DFT results

r2SCAN predicts that the Ta_Cd defect in ilmenite-type SnCdO3 (1 out of 8) has an energy of substitution of -1.0 eV.

LDA predicts that the Pt_V defect in A15 PdV3 (space group Pm-3n) (1 out of 24) (remark: doubtful: it includes the strain energy of another functional's geometry) has an energy of substitution of -1.0 eV.

MS-PBEl gives the Ge_In defect (site 2 of 3) in ordered In0.375Ga0.625N (space group Cm) (1 out of 6) (remark: doubtful: it includes the strain energy of another functional's geometry) an energy of substitution of 0.1 eV.

PBEsol predicts that the Ge_Si defect in ZnCu2SiSe2Te2 (space group C2) (1 out of 4) has an energy of substitution of 0.2 eV.

r2SCAN predicts that the Zn_Mg defect in AgMgSr2 (space group P4/mmm) (1 out of 8) has an energy of substitution of -0.2 eV.

r2SCAN gives the Si_P defect in MgNa3HP2O8 (space group P-1) (1 out of 6) an energy of substitution of 1.7 eV.

SCAN predicts that the As_Sn defect in ordered Sn0.125Si0.875 (space group I-42m) (1 out of 4) (remark: doubtful: it includes the strain energy of another functional's geometry) has an energy of substitution of 0.0 eV.

HSE06 gives the Ti_In defect in fluorite-type In2Au (1 out of 16) (remark: doubtful: it includes the strain energy of another functional's geometry) an energy of substitution of 0.6 eV.

PET-OMat-S (machine-learned potential) gives the Mo_Rh defect (12-fold site) in Al5Rh2 (space group P6_3/mmc) (1 out of 8) an energy of substitution of 2.1 eV.

HSE06 gives the P_N defect (next to 4 Hf, 1 Mo and 1 Ti) in MoTiHf2N2 (space group Amm2) (1 out of 8) an energy of substitution of 2.9 eV.

PBEsol predicts that the Sr_Mo defect in A15 Mo3Si (space group Pm-3n) (1 out of 24) has an energy of substitution of 4.7 eV.

r2SCAN predicts that the Ga_Co defect in CoFe3Nb2 (space group R-3m) (1 out of 4) has an energy of substitution of -0.5 eV.

HSE06 predicts that the Si_Bi defect in BiNiF5 (space group C2/c) (1 out of 4) (remark: not the ground state) has an energy of substitution of 0.0 eV.

HSE06 predicts that Fe substituting for In in InGaZnO4 (space group R3m) (1 in 4) has an energy of substitution of 0.2 eV.

r2SCAN predicts that the Rh_Al defect in chalcopyrite AlAgS2 (space group I-42d) (1 out of 8) has an energy of substitution of 4.0 eV.

r²SCAN+rVV10 predicts that As substituting for S (site 1 of 2) in HgZnS2 (space group Pna21) (1 in 16) has an energy of substitution of 2.3 eV.

MS-PBEl gives the Se_P defect in AlCr6P (space group Pm-3) (1 out of 4) an energy of substitution of 2.0 eV.

LDA predicts that the Sn_P defect (4-fold site) in LiP (space group P2_1/c) (1 out of 32) (remark: doubtful: it includes the strain energy of another functional's geometry) has an energy of substitution of 1.4 eV.

MS1 predicts that the Sb_Ge defect in orthorhombic GeS (space group Pnma) (1 out of 16) (remark: doubtful: it includes the strain energy of another functional's geometry) has an energy of substitution of 1.1 eV.

LDA predicts that Ge substituting for S (site 3 of 3) in Ta2PdS6 (space group C2/m) (1 in 18) (remark: doubtful: it includes the strain energy of another functional's geometry) has an energy of substitution of 2.4 eV.

PET-OMat-S (machine-learned potential) gives the Ag_Pd defect (site 1 of 4) in BiAl2Pd9 (space group P4/mmm) (1 out of 36) an energy of substitution of 0.7 eV.

mBEEF predicts that Te substituting for P (site 3 of 3) in In5AlP6 (space group C2) (1 in 18) (remark: doubtful: it includes the strain energy of another functional's geometry) has an energy of substitution of 1.3 eV.

MS2 predicts that the Pb_Sn defect in SnCu4Ag (space group F-43m) (1 out of 4) (remark: doubtful: it includes the strain energy of another functional's geometry) has an energy of substitution of 0.8 eV.

MACE-MPA-0 (machine-learned potential) gives the Mg_Ir defect (site 1 of 2) in Ir3Fe (space group P4/mmm) (1 out of 24) an energy of substitution of -0.1 eV.

SOGGA gives In substituting for Au (site 1 of 2) in Ba8RhAu4 (space group R-3m) (1 in 8) (remark: doubtful: it includes the strain energy of another functional's geometry) an energy of substitution of 0.9 eV.

PET-OMAD-S (machine-learned potential) gives the Hf_Ca defect in Pd5LaCaP2 (space group P4/mmm) (1 out of 4) an energy of substitution of -0.8 eV.

r2SCAN gives the C_As defect (next to 4 In) in GaIn3PAs3 (space group P1) (1 out of 12) an energy of substitution of 3.0 eV.

PET-OMAD-S (machine-learned potential) predicts that the N_S defect (next to 3 In and 1 Rh) in In2RhS4 (space group Imma) (1 out of 16) has an energy of substitution of 1.4 eV.

vdW-DF-C09 predicts that the Al_In defect (site 1 of 4) in GaIn4P2Sb3 (space group P1) (1 out of 16) (remark: doubtful: it includes the strain energy of another functional's geometry) has an energy of substitution of -0.5 eV.

optB86b-vdW gives Pb substituting for Zr in ZrNb2CN2 (space group P-3m1) (1 in 4) (remark: doubtful: it includes the strain energy of another functional's geometry) an energy of substitution of 6.4 eV.

r²SCAN+D3(BJ) gives the Ta_Hf defect in HfTe2 (space group P6_3mc) (1 out of 8) (remark: doubtful) an energy of substitution of 2.0 eV.

HSE06 predicts that the Zn_Ga defect (site 2 of 3) in Ga8CuMg2 (space group Cmmm) (1 out of 24) has an energy of substitution of 0.0 eV.